First-principles data

| Formula | Space group | System | Theory | Density of states within about 0.4 eV of the Fermi level [states/eV per atom] |
|---|---|---|---|---|
| Pt3Pd5 | R-3m | - | WC | 1.653 |
| Zr₂S₃ | C2/m, monoclinic | v_{S}× center (site 2 of 2), simulation box of 30 atoms | TM | 0.403 |
| Ca₂Pd₂Si | Fdd2, orthorhombic | - | DFT-r2SCAN | 0.373 |
| GeSi₁₁C₂ | Cm, monoclinic | Si_{C}× center (site 2 of 2), simulation box of 28 atoms | DFT-PBEsol | 0.076 |